| compound | case | functional | remark | result |
|---|---|---|---|---|
| bare Cu(111) | inhibitor layer of phenylphosphonic acid (bound by PhPO3H2 → PC6H6O3* + ½ H2), 1.48 nm² cell | r2SCAN+rVV10 | this method missed its lab check on layers' densities and losses | stepwise reaction energy per added molecule for a coverage increase from 4 to 4.7 molecules/nm² -1.53 eV; stepwise reaction energy per added molecule for a coverage increase from 4.7 to 5.4 molecules/nm² 0.90 eV |
| adsorbate-free α-Al₂O₃(0001) | ordered monolayer of the phosphonic acid C18H39O3P (R-PO(OH)2 → RPO3H* + H*, R = octadecyl, H* on a surface anion) | optB88-vdW on rev-vdW-DF2 geometries | not checked against measurements; a small difference, which magnifies errors; at one density or more, protons moved, so the layer isn't quite the equation's product; at one density or more, includes a rearrangement of the surface | differential reaction energy per molecule from 2.56 to 3.41 molecules/nm² (negative = favorable) -3.8 eV; differential reaction energy per molecule from 3.41 to 5.11 molecules/nm² (negative = favorable) -5.2 eV |
| unmodified HfO₂(1̄11) in the monoclinic phase | ordered monolayer of the carboxylic acid C12H24O3 (R-COOH → RCOO* + H*, R = 11-hydroxyundecyl, H* on a surface anion) | BEEF-vdW on rev-vdW-DF2 geometries | not checked against measurements; a small difference, which magnifies errors | differential reaction energy per molecule from 2.29 to 4.58 molecules/nm² (negative = favorable) -1.7 eV |